Computed values

## SrGaSb (Pnma)
DFT-PBEsol results
electronic DOS in a window of about ±0.4 eV centered on the Fermi energy: 0.168 states/eV per atom
shear modulus (VRH average): 18.08 GPa
Hill Young's modulus E_H: 46.52 GPa
Poisson's ratio (Voigt–Reuss–Hill average): 0.287
longitudinal wave speed c_L in a polycrystal: 3.406 km/s
aggregate shear-wave velocity V_S: 1.862 km/s

## MgPd5Ag4 (P4/mmm)
EAM (force field) results
remark: doubtful: it relaxed to a cell whose proportions differ from the given one's by over 8%
volume per atom: 16.5 Å³ per atom

## MgScAu2Si2 (P-6m2), (11-20) surface, 8.4 Å film
PET-OMat-S (machine-learned potential) results
E_surf: 1.23 J m⁻²

## MgCu₂Se₂(112̄0) surface (R3̄m), 11.7 Å thick film
DFT-r2SCAN results
E_surf: 0.50 J m⁻²

## Ra2LuMoO6 (I4/mmm), P substituting for O, 1 in 18
DFT-r2SCAN results
electronic DOS in a window of about ±0.4 eV centered on the Fermi energy: 0.339 states/eV per atom

## TiCo₂NiSi₂(010) surface (P2₁/m), 5.4 Å thick film
DFT-PBEsol results
E_surf: 2.65 J m⁻²

## Mn₂SnS₆ (C2/m), neutral S monovacancy (next to 1 Mn and 2 Sn), 27-atom supercell, referenced to the pure elements
DFT-HSE06 results
remark: doubtful: it includes the strain energy of another functional's geometry
ΔE_f: 1.24 eV

## La2IrGe3 (P6/mmm), Ru substituting for Ir, 1 in 4
DFT-r2SCAN results
energy of substitution: 0.93 eV

## Zr3PtCu2Al3 (P-62m)
DFT-HSE06 results
electronic DOS in a window of about ±0.2 eV centered on the Fermi energy: 0.354 states/eV per atom

## Mg3MnO4 (I4/mmm), (100) surface, 8.5 Å film
SevenNet-0 (machine-learned potential) results
remark: not the ground state
E_surf: 0.69 J m⁻²

## ZrPtSSe₃, Y substituting for Zr in a sheet, 1 of 6 replaced
BLYP results
remark: doubtful: it includes the strain energy of another functional's geometry
energy of substitution: 0.02 eV

## La₂GaAl₂Ge(112̄0) surface (P6̄m2), 6.5 Å thick film
DFT-r2SCAN results
calculated band-gap energy: 0.00 eV

## RbMgAgTe₂, (100) slab, ≈9-Å-thick layer
DFT-HSE06 results
calculated E_g (direct): 2.204 eV

## SnGe₃(100) surface (C2), slab thickness 16.7 Å, H-passivated
DFT-r2SCAN results
slab thickness between the outermost non-H nuclei: 14.74 angstrom
shortest distance between non-H atoms: 2.437 angstrom

## Mn₅Fe₂(001) surface (C2/c), 6.2 Å thick film
PBEsol+SOC results
remark: doubtful
vacuum work function: 4.24 eV

## FeCo2Pt5Ni2 (P4/mmm), (110) surface, 3.8 Å film
DFT-HSE06 results
calculated band-gap energy: 0.00 eV

## Ga₂TeSe (P3m1), 2D form, 3 monolayers
r2SCAN+D3(BJ) results
remark: doubtful
electron affinity (EA): 3.67 eV

## Ag₂CuAsS₄ (I4̄), Pb substituting for Ag (site 1 of 2), 1 of 8 replaced
r2SCAN+rVV10 results
energy of substitution: 0.67 eV

## NaMn₃O₆ (C2/m)
SCAN+rVV10 results
max. atomic spin moment m_s: 2.470 Bohr magnetons

## Gd₂CuO₄ (I4/mmm)
PBEsol+DMFT results
largest local d moment surviving at long times in the paramagnet: 0.222 Bohr magnetons
maximum equal-time d-shell moment: 0.787 Bohr magnetons
quasiparticle mass enhancement: 1.940

## Nb6Mn5Ru (Immm), (001) surface, 19.4 Å film
DFT-HSE06 results
vacuum work function: 4.52 eV

## W₂GaSi₃ (P4mm), neutral antisite W on the Ga sublattice, calculated in a cell of 24 atoms
DFT-r2SCAN results
average nearest-neighbor outward relaxation at the defect site: 0.009 angstrom
maximum displacement of a host atom from its unrelaxed position: 0.066 angstrom

## LaAlWO₆(112̄0) surface (P312), 10.1 Å thick film
DFT-r2SCAN results
calculated band-gap energy: 3.20 eV

## PuRuB₄ (Cmmm)
DFT-HSE06 results
remark: not the ground state
electronic DOS in a window of about ±0.4 eV centered on the Fermi energy: 0.117 states/eV per atom
spin polarization around the Fermi energy: 21.92 %
max. atomic spin moment m_s: 4.406 Bohr magnetons

## HfZr₄Se₇Te₃ (P3m1)
r2SCAN+D3(BJ)+SOC results
electronic DOS in a window of about ±0.4 eV centered on the Fermi energy: 0.209 states/eV per atom

## Ga5AlPSb5 (P1), neutral P-on-Ga antisite (site 4 of 5), 24-atom cell
DFT-r2SCAN results
average nearest-neighbor outward relaxation at the defect site: -0.003 angstrom
maximum displacement of a host atom from its unrelaxed position: 0.081 angstrom

## CdNiF₄, (010) slab, ~10 Å slab cut parallel to {110} of the tetragonal parent structure, with Cl occupying the outermost F sites
DFT-HSE06 results
net magnetic moment μ: 0.33 Bohr magnetons per atom

## TiNb₂B₂(101) surface (P4/mbm), 11.5 Å thick film
mBEEF results
vacuum work function: 3.66 eV

## RhCu₄Zn₅(110) surface (P4/mmm), 4.2 Å thick film
DFT-HSE06 results
vacuum work function: 4.46 eV

## Y₃Pd₂Zn(101̄0) surface (P3̄m1), 8.5 Å thick film
DFT-PBEsol results
E_surf: 1.22 J m⁻²

## CoCu₃Al(110) surface (I4mm), 7.5 Å thick film
HISS results
remark: doubtful: it includes the strain energy of another functional's geometry
E_surf: 1.20 J m⁻²

## MgCdSTe (R3m), (11-20) surface, 4.3 Å film
HISS+SOC results
calculated E_g (direct): 3.653 eV